crystal & symmetry & system & theory & lattice constant a [Å] & lattice constant b [Å] & lattice constant c [Å] & mean distance from the doped site to its 4 nearest neighbours [Å] & change in volume per atom [%] \\
\hline
orthorhombic PbCd3SSe3 & Pmm2 & point defect Cu_Pb, site fraction 1/4 & DFT-r2SCAN & 4.313 & 8.767 & 6.117 & 2.428 & -4.542 \\